Calculated properties

crystal & space group & functional & remark & magnetic moment [μB/atom] \\
\hline
CoPtSi & Pnma & r²SCAN & - & 0.0 \\
Zn₃Be₃Se₄S₂ & I4̄2d & r²SCAN & - & 0.0 \\
NaAgBiSnO₆ & C2 & r²SCAN & - & 0.0 \\
PdTa₂O₇ & C222₁ & r2SCAN+rVV10 & - & 0.0 \\
CuIr2O5 & Cmmm & r²SCAN & - & 0.0 \\
Fe₄S₃ & R3c & r2SCAN+rVV10 & - & 0.0 \\
MnAuNbS4 & P3m1 & r2SCAN+rVV10 & the magnetic order is undecided & 0.1 \\
GaV₃O₈ & Cm & r2SCAN+U & the magnetic order is undecided & 0.2 \\
Fe₂Co₃ & R3̄m & r²SCAN & - & 2.3 \\
Na₂CoO₃ & Cmc2₁ & r²SCAN & - & 0.0 \\
Fe₇Al₂₇N₃₄ & C222 & r²SCAN & - & 0.0 \\
ordered Sn₀.₇Ge₀.₃ & C2/m & r²SCAN & - & 0.0 \\
ordered CuSe₀.₂S₀.₈ & P1̄ & r2SCAN+rVV10 & - & 0.0 \\
Cu₂NiWS₅ & Ibam & r2SCAN+rVV10 & - & 0.0 \\
PdIn₂SiSe₆ & P3̄m1 & r2SCAN+rVV10 & - & 0.0 \\
MnFeGa2 & P4/mmm & r²SCAN & - & 0.0 \\
AuTaO₄ & Pmma & r²SCAN & - & 0.0 \\
Ti₂FeCoSi & C2/m & r²SCAN & the magnetic order is undecided & 0.2 \\
K₂SrCdSb₂ & Pmc2₁ & r2SCAN+rVV10 & - & 0.0 \\
Ag₂OF & Cmcm & r²SCAN & - & 0.0 \\
BeMn₃O₄ & I4̄2m & r2SCAN+U & - & 0.0 \\
Ge3SiTe5 & P21/c & r²SCAN & - & 0.0 \\
cotunnite HfO2 & Pnma & r²SCAN & - & 0.0 \\
CoMnO₂(BO₃) & P2₁/c & r²SCAN & - & 0.0 \\